[r2SCAN+U] monoclinic PuBaLiO5 in C2/c, no. 15: mean Bader effective charge QB of Li = 0.91 e, mean Bader effective charge QB of Ba = 1.64 e, mean Bader effective charge QB of Pu = 2.76 e, mean Bader effective charge QB of O = -1.06 e
[r2SCAN+rVV10] monoclinic C6H8ClNO2 in P21/c, no. 14: computed E_gap = 3.6 eV
[r2SCAN] orthorhombic OsURbO6 in Imma, no. 74: volume = 17 Å^3/atom
[r2SCAN] Ba2Pd(PO4)2 in C2/m: ΔE(VB1–VB2) = 0.15 eV
[r2SCAN shifted to the HSE06 gap] monoclinic calcium heptafluorotantalate in P21/m, no. 11: index of refraction for b-polarized light (589 nm) = 1.58, RI at 589 nm (along a) = 1.58, refractive index at 589 nm normal to the ab plane = 1.59
[r2SCAN] monoclinic Sn6Mg5Ca in C2/m, no. 12: reflectivity at 450 nm = 69 %, reflectivity at 550 nm = 63 %, reflectivity at 633 nm = 64 %, reflectivity at 650 nm = 64 %
[r2SCAN+rVV10] monoclinic La4CSe2S in P2/m, no. 10: elastic stiffness C46 = 23.2 GPa
[r2SCAN+U] VP4O12 in P21: elastic stiffness C44 = 20.4 GPa, elastic stiffness C55 = 23.7 GPa, elastic stiffness C66 = 31.7 GPa, elastic stiffness C15 = 16.7 GPa, elastic stiffness C25 = -3.0 GPa, elastic stiffness C35 = 9.5 GPa
[r2SCAN] tetragonal Cu8As in I4/mmm, no. 139: width of the hyperbolic frequency range = 0.00 eV, average imaginary part of the interband relative permittivity (800–2500 nm) = 52
[r2SCAN] SrPd2InSn in P4/nmm: mean Bader effective charge QB of Sr = 1.43 e, mean Bader effective charge QB of Pd = -0.91 e, mean Bader effective charge QB of In = 0.22 e, mean Bader effective charge QB of Sn = 0.17 e
[HSE06] tetragonal TiPaCr2O8 in I-4m2, no. 119: computed Eg (direct) = 2.52 eV, computed SOC-corrected band gap = 2.23 eV
[r2SCAN] PdF3 in Pnma: calculated density = 5.08 g/cm3